Computed values

crystal  functional  remark  shortest Rh–Si bond length between adsorbate and surface [Å]  shortest bond between an Rh atom of the adsorbate and an Rh atom of the surface [Å]  intramolecular Rh–Cl bond length of the adsorbed species [Å]
RhCl adsorbed at the Si-terminated (011) face of MnP-structured RhSi, with axes b < a < c  rev-vdW-DF2  some starts fell apart, so it may be short-lived  2.20  2.69  2.29